- Bi3La4O2Sr2 (I4/mmm): r2SCAN+rVV10 wavelength at the reflectance minimum 690 nm, minimum reflectance of the dip 23 %
- ordered VSe1.5S0.5 (P-6m2): HSE06 calculated band gap 0.00 eV
- CoPd7 (Fm-3m): r2SCAN magnetisation μ_0M 0.46 T, spin polarisation at the Fermi level -62 %
- CuHg3S4 (Pmn21): r2SCAN Cu 3d PDOS per atom integrated over occupied states 9.6, centre of gravity of the occupied Cu 3d states with respect to the Fermi energy -2.13 eV, Hg 5d PDOS per atom integrated over occupied states 9.9, centre of gravity of the occupied Hg 5d states with respect to the Fermi energy -6.56 eV, S 3p PDOS per atom integrated over occupied states 5.0, centre of gravity of the occupied S 3p states with respect to the Fermi energy -2.88 eV
- Tl3La2HoS6 (C2/m): r2SCAN+rVV10 shifted to the HSE06 gap refractive index at 589 nm for light polarized along b 2.71, n_a(589 nm) 2.71, refractive index at 589 nm normal to the ab plane 2.75
- C12H9CdN3O4 (P-1): r2SCAN+rVV10 average Cd Bader charge 1.38 e, average C Bader charge 0.48 e, average O Bader charge -1.26 e, average N Bader charge -0.97 e, average H Bader charge 0.10 e
- InCr2VO6 (R3): r2SCAN+U Pugh ratio (K/G) 2.27, longitudinal speed of sound 7.67 km s⁻¹, transverse speed of sound 4.04 km s⁻¹, mean acoustic wave velocity 4.51 km s⁻¹, Debye temperature 613 K, theoretical minimum κ_L 1.8 W/m·K
- AuCu2Pt5Y2 (P4/mbm): r2SCAN R at λ = 450 nm 56 %, R at λ = 550 nm 57 %, R at λ = 633 nm 59 %, R at λ = 650 nm 60 %
- C28H28Cl2Sn2 (P-1): r2SCAN+rVV10 calculated band gap 4.13 eV
- AgCr8Cu3Se16 (R3m): r2SCAN Bader volume averaged over Ag sites 21.4 Å³, Bader volume averaged over Cu sites 15.0 Å³, Bader volume averaged over Cr sites 10.6 Å³, Bader volume averaged over Se sites 26.2 Å³
- SrYAgBr6 (P-31c): r2SCAN+rVV10 principal EFG component V_zz at the Ag site 0.069 ×10²¹ V/m², EFG asymmetry (Ag) 0.00, principal EFG component V_zz at the Sr site 0.112 ×10²¹ V/m², EFG asymmetry (Sr) 0.00, Sr NQCC (absolute value) 0.829 MHz, maximum strontium nuclear quadrupole resonance (NQR) frequency 0.138 MHz
- Bi2Cs2KSc (Ibam): r2SCAN+rVV10 nearest-neighbour Sc–Bi distance 2.96 angstrom, nearest-neighbour K–Bi distance 3.52 angstrom, nearest-neighbour Cs–Bi distance 3.93 angstrom
- CuLaSi (P-6m2): r2SCAN average imaginary part of the interband relative permittivity (800–2500 nm) 28
- In3Ir2Mg3 (P-62m): r2SCAN interband ε_2 at 3 eV 13, interband ε_2 at 5 eV 4.6
- Ba3O9PtRuY (C2/m): HSE06 calculated minimum direct energy gap 1.68 eV
- Zr4CuC2N (R-3m): r2SCAN plasma frequency 3.28 eV, v_F,rms 3.46 ×10⁵ m/s, interconnect figure of merit ρλ 17.2 ×10⁻¹⁶ Ω m², lowest plasma frequency ω_p 3.15 eV, largest principal value of ω_p 3.35 eV, figure of merit ρλ along the optimal transport axis 16.4 ×10⁻¹⁶ Ω m²
- AlH6KNa2 (R3): r2SCAN Bader volume averaged over K sites 22.1 Å³, Bader volume averaged over Na sites 9.9 Å³, Bader volume averaged over Al sites 4.8 Å³, Bader volume averaged over H sites 14.7 Å³
- BaCoF4 (Cc): r2SCAN+U Ba 5p PDOS per atom integrated over occupied states 5.9, mean energy of the filled barium 5p states measured from the valence band edge -10.63 eV, Co 3d PDOS per atom integrated over occupied states 7.1, mean energy of the filled cobalt 3d states measured from the valence band edge -2.16 eV, F 2p PDOS per atom integrated over occupied states 5.8, mean energy of the filled fluorine 2p states measured from the valence band edge -3.61 eV
- LuSn6V6 (P6/mmm): r2SCAN interband ε_2 at 3 eV 14, interband ε_2 at 5 eV 14
- La12Ni6Sn (Im-3): r2SCAN La 5d PDOS per atom integrated over occupied states 2.3, centre of gravity of the occupied La 5d states with respect to the Fermi energy -1.64 eV, La 4f PDOS per atom integrated over occupied states 0.2, centre of gravity of the occupied La 4f states with respect to the Fermi energy -1.47 eV, Ni 3d PDOS per atom integrated over occupied states 8.8, centre of gravity of the occupied Ni 3d states with respect to the Fermi energy -2.14 eV
- La2Ir4SbAs3 (P-4m2): r2SCAN R at λ = 450 nm 42 %, R at λ = 550 nm 45 %, R at λ = 633 nm 49 %, R at λ = 650 nm 49 %
- FeAmTeO6 (P-31c): r2SCAN+U effective valence band density of states (300 K) 6.9e+20 per cm³, E(VB) − E(VB−1) in the spin channel of the valence-band maximum 0.00 eV, splitting between the highest spin-up and highest spin-down valence states 1.37 eV
- Ca5Cu2In (I4/mcm): r2SCAN bulk modulus B 33 GPa
- Ba2CuF2Te2 (P-4m2): r2SCAN+rVV10 L* (CIELAB colour) 43, CIELAB a* 12, CIE 1976 b* coordinate -8, colour coordinate C* (CIELAB) 15